At the r²SCAN level, La4Pd2Au5 (P2/m, monoclinic) shows a D(E_F) with spin-orbit interaction of 0.64 per eV per atom.
According to r²SCAN, Fe2PS3 (Pm, monoclinic) has a highest spin moment in any atom-centred sphere of 0.95 μB.
At the r²SCAN level, Nb10Ga6N (P-31m, trigonal) shows an electric field gradient (EFG) V_zz at gallium nuclei of -6.84 ×10²¹ V/m², a η_Q(Ga) of 0.85, a magnitude of C_Q(Ga) of 28.3 MHz, a highest nuclear quadrupole resonance frequency of gallium of 15.7 MHz, an electric field gradient (EFG) V_zz at nitrogen nuclei of -0.13 ×10²¹ V/m² and a η_Q(N) of 0.00.
At the r²SCAN level, W2MoMnB4 (Pmm2, orthorhombic) shows an electric field gradient (EFG) V_zz at molybdenum nuclei of 1.93 ×10²¹ V/m², a η_Q(Mo) of 0.80, a magnitude of C_Q(Mo) of 1.03 MHz, a highest nuclear quadrupole resonance frequency of molybdenum of 0.280 MHz, an electric field gradient (EFG) V_zz at manganese nuclei of -1.57 ×10²¹ V/m² and a η_Q(Mn) of 0.09.
According to r²SCAN+rVV10, CsCu3S2 (P-3m1, trigonal) has a formation enthalpy of -0.59 eV atom⁻¹.
According to r²SCAN, Y2CoIrB2N2 (P-4m2) has a formation enthalpy of -1.25 eV atom⁻¹.
According to r²SCAN, VNi5Al4 (P4/mmm, tetragonal) has a magnetic moment of 0.00 μ_B/atom.
According to r²SCAN, Ca5Au2Ga2 (Cmce, orthorhombic) has an unscreened plasma frequency of 2.60 eV, a root mean square (RMS) electron velocity on the Fermi surface of 3.25 ×10⁵ m/s, a product of resistivity and mean free path of 25.6 ×10⁻¹⁶ Ω m², a smallest principal plasma frequency of 2.42 eV, a maximum plasma frequency of 2.74 eV and a product of bulk resistivity and mean free path (ρ_0λ) along the optimal axis of 23.9 ×10⁻¹⁶ Ω m².
According to r²SCAN, PdCu4Ag (F-43m, cubic) has a V/N of 13.1 Å^3/atom.
At the r²SCAN level, Y3NiRh2 (P-3m1) shows an Y 4d PDOS at E_F (states/eV/Y atom) of 0.36, a Ni 3d PDOS at E_F (states/eV/Ni atom) of 0.50 and a Rh 4d PDOS at E_F (states/eV/Rh atom) of 0.42.
At the r²SCAN+U level, Sr2MgFeO6 (Fm-3m, cubic) shows a mean Sr Bader volume of 15.3 Å³, a mean Mg Bader volume of 4.3 Å³, a mean Fe Bader volume of 6.0 Å³ and a mean O Bader volume of 12.5 Å³.
At the r²SCAN level, Ti2BiS (R3m, rhombohedral) shows an unscreened plasma frequency of 3.78 eV, a root mean square (RMS) electron velocity on the Fermi surface of 3.62 ×10⁵ m/s, a product of resistivity and mean free path of 13.7 ×10⁻¹⁶ Ω m², a smallest principal plasma frequency of 3.76 eV, a maximum plasma frequency of 3.81 eV and a product of bulk resistivity and mean free path (ρ_0λ) along the optimal axis of 13.2 ×10⁻¹⁶ Ω m².
At the r²SCAN+rVV10 level, PdAsSe3 (P21/m, monoclinic) shows a real dielectric function ε_1(633 nm) of 5.6 and a dielectric loss factor ε″ at 633 nm wavelength of 26.
According to r²SCAN, Ni6Be5B (Cmmm, orthorhombic) has a small-sphere absorption in water over the 400–700 nm range of 21 μm²/μm³ and a small-sphere absorption in water over the 700–1350 nm range of 6.2 μm²/μm³.
At the r²SCAN level, La2AgSi2 (C2/m) shows an incompressibility of 71 GPa.
At the r²SCAN+rVV10 level, 1T-hafnium disulfide (P-3m1, trigonal) shows an average QTAIM charge of Hf of 2.24 e and an average QTAIM charge of S of -1.12 e.